* Pt5Ni4(100) [C2/m], film 8.0 angstroms in thickness: r2SCAN+rVV10 surface formation energy 2.34 J/m²
* La2PdIn2 [C2/m], (010) surface, 6.0 Å film: r2SCAN meta-GGA surface formation energy 0.95 J/m²